{"compound": "KAgCu2Te2", "space_group": "#12", "method": "r²SCAN+rVV10", "number of electrons in occupied 5s states per Te atom": 1.8, "mean energy of the filled tellurium 5s states measured from the valence band edge [eV]": -11.90, "number of electrons in occupied 5p states per Te atom": 4.9, "mean energy of the filled tellurium 5p states measured from the valence band edge [eV]": -3.35}